First-principles data

Task: estimate the ωB97X-D3(BJ) result for gaseous Ru(CO)3(thf)⁺ (doublet, cation of: tricarbonyl(tetrahydrofuran)ruthenium).
Answer: vibrational zero-point energy 3.953 eV

Q: What does ωB97X-D3(BJ) give for gaseous GeMe2(OH)2 (name: dihydroxydimethylgermane)?
A: The vibrational zero-point energy is 2.750 eV.

Task: estimate the ωB97X-D3(BJ) result for gaseous GaFBr2⁺ (doublet, cation of: dibromofluorogallium).
Answer: vibrational zero-point energy 0.106 eV

Task: estimate the ωB97X-D3(BJ) result for gaseous VO(OH) (name: hydroxooxovanadium).
Answer: vibrational zero-point energy 0.418 eV

Task: estimate the ωB97X-D3(BJ) result for gaseous NbO(OH)3 (name: trihydroxooxoniobium).
Answer: vibrational zero-point energy 1.164 eV, lowest normal-mode frequency (harmonic) 203 cm⁻¹ and harmonic wavenumber of the highest-frequency mode 3944 cm⁻¹

Task: estimate the ωB97X-D3(BJ) result for gaseous GeF(OH)3⁺ (doublet, cation of: fluorotrihydroxygermane).
Answer: vibrational zero-point energy 1.182 eV, lowest normal-mode frequency (harmonic) 148 cm⁻¹ and harmonic wavenumber of the highest-frequency mode 3818 cm⁻¹

Task: estimate the ωB97X-D3(BJ) result for gaseous InCl2(OSiH3)⁺ (doublet, cation of: dichloro(siloxo)indium) (remark: the ion is at best metastable).
Answer: vibrational zero-point energy 0.818 eV, lowest normal-mode frequency (harmonic) 60 cm⁻¹ and harmonic wavenumber of the highest-frequency mode 2337 cm⁻¹

Task: estimate the ωB97X-D3(BJ) result for gaseous Ge(NMe2)⁻ (triplet, anion of: (dimethylamido)germanium) (remark: a ground state's spin is unsure).
Answer: vibrational zero-point energy 2.187 eV

Q: What does ωB97X-D3(BJ) give for gaseous Mo(EtCp)(CO)2 (name: dicarbonyl(ethylcyclopentadienyl)molybdenum)?
A: The vibrational zero-point energy is 4.316 eV.

Q: What does ωB97X-D3(BJ) give for gaseous In(MeCp)Me2 (name: dimethyl(methylcyclopentadienyl)indium)?
A: The vibrational zero-point energy is 4.961 eV.

Q: What does ωB97X-D3(BJ) give for gaseous Si(OH)2(OMe)⁻ (singlet, anion of: dihydroxo(methoxo)silicon)?
A: The vibrational zero-point energy is 1.894 eV.

Task: estimate the ωB97X-D3(BJ) result for gaseous MoCp2(OH) (name: bis(cyclopentadienyl)(hydroxo)molybdenum).
Answer: vibrational zero-point energy 5.006 eV

Q: What does ωB97X-D3(BJ) give for gaseous HfCl2(NMe2)⁺ (singlet, cation of: dichloro(dimethylamido)hafnium)?
A: The vibrational zero-point energy is 2.319 eV.

Task: estimate the ωB97X-D3(BJ) result for gaseous SbH2(SiMe3)⁻ (doublet, anion of: dihydrido(trimethylsilyl)antimony) (remark: the ion is at best metastable).
Answer: vibrational zero-point energy 3.261 eV

Task: estimate the ωB97X-D3(BJ) result for gaseous SiF3(OMe) (name: trifluoro(methoxy)silane).
Answer: vibrational zero-point energy 1.431 eV

Q: What does ωB97X-D3(BJ) give for gaseous GeCl2(OiPr)⁻ (singlet, anion of: dichloro(isopropoxo)germanium)?
A: The vibrational zero-point energy is 2.737 eV.